1. titanium(IV) oxide, isolated sheet: DFT-LDA ionization potential 8.6 eV
2. CSi₇ (P4̄3m): optB88-vdW (remark: doubtful) DOS near EF (about ±0.2 eV) 0.025 states/eV per atom
3. alpha-cristobalite germanium(IV) oxide: RPBE bulk modulus 25 GPa [measured: GeO2 (amorphous): bulk modulus = 24 GPa (adiabatic)]
4. Ti5C2N3 (I4/mmm), +1% biaxial strain in the (110) plane, other dimensions held: PET-MAD-S 1.6 (machine-learned potential) E_strain 3.880 meV/atom, average in-plane stress (tensile positive) 6.201 GPa